Computed values

| Crystal | Symmetry | Case | Functional | Remark | Result |
|---|---|---|---|---|---|
| Sc3Zn9Al2 | C2/m | Lu substituting for Sc (12-fold site), 1 in 6 | DFT-PBEsol | - | density of states within about 0.4 eV of the Fermi level 0.447 states/eV per atom |
| ordered Ba2.5Sr2.5Mg | C2/m | Sc_Sr center (13-fold site), site fraction 1/15 | DFT-PBEsol | - | density of states within about 0.4 eV of the Fermi level 1.432 states/eV per atom |
| ordered Mg0.25Zn0.75Pt | I4/mmm | Cd_Zn center (next to 4 Mg and 8 Pt), site fraction 1/15 | DFT-PBEsol | - | density of states within about 0.4 eV of the Fermi level 0.235 states/eV per atom |
| HfFe5B2 | Immm | Ni_Fe center (9-fold site), site fraction 1/15 | DFT (r2SCAN) | - | density of states within about 0.4 eV of the Fermi level 0.457 states/eV per atom; spin polarisation near the Fermi level -17.47 %; net spin moment of the cell 30.43 μB; largest spin moment on one atom 2.443 μB |
| Ba2AuIn3Al4 | P-4m2 | In_Al^{×} center (site 2 of 3), supercell of 30 atoms | hybrid DFT (HSE06) | - | density of states within about 0.4 eV of the Fermi level 0.308 states/eV per atom |
| Zr5Te6 | P-3m1 | Nb_Zr center (site 1 of 4), site fraction 1/15 | hybrid DFT (HSE06) | - | density of states within about 0.4 eV of the Fermi level 0.444 states/eV per atom |
| Nb14VPt | P4/mmm | Mo_Nb center (site 1 of 5), site fraction 1/28 | DFT (r2SCAN) | - | density of states within about 0.4 eV of the Fermi level 1.031 states/eV per atom |
| ordered Ga0.7Al0.3 | P-1 | Ga_Al^{×} center (next to 2 Al and 10 Ga), supercell of 30 atoms | hybrid DFT (HSE06) | doubtful | density of states within about 0.4 eV of the Fermi level 0.306 states/eV per atom |
| YIrSi3 | I4mm | - | DFT (LDA) | - | density of states within about 0.4 eV of the Fermi level 0.299 states/eV per atom |
| Fe3PtPd2 | Pmmm | Pt_Fe^{×} center (next to 4 Fe and 8 Pd), supercell of 36 atoms | DFT-PBEsol | - | density of states within about 0.4 eV of the Fermi level 0.775 states/eV per atom; spin polarisation near the Fermi level -46.25 %; net spin moment of the cell 56.44 μB; largest spin moment on one atom 3.037 μB |
| CaLaAuCu | F-43m | - | DFT (r2SCAN) | - | density of states within about 0.4 eV of the Fermi level 0.650 states/eV per atom |
| La2Pd3ZnSn4 | C222 | - | rev-vdW-DF2 | - | density of states within about 0.4 eV of the Fermi level 0.430 states/eV per atom |
| LaCuO3 | R-3c | Hf_Cu center, site fraction 1/8 | hybrid DFT (HSE06) | doubtful: the cells may differ in a second way, such as a distortion that only some of them made, so their differences needn't come from the stated change | density of states within about 0.4 eV of the Fermi level 0.097 states/eV per atom |
| Zr2B | R3m | - | DFT (r2SCAN) | - | density of states within about 0.4 eV of the Fermi level 0.741 states/eV per atom |
| IrPtSn4 | P4/mmm | Cu_Ir center, site fraction 1/4 | DFT (r2SCAN) | doubtful | density of states within about 0.4 eV of the Fermi level 0.304 states/eV per atom |
| Ti4VCrN6 | C2/m | - | DFT (LDA) | doubtful | density of states within about 0.4 eV of the Fermi level 0.561 states/eV per atom; spin polarisation near the Fermi level 3.70 %; largest spin moment on one atom 1.986 μB |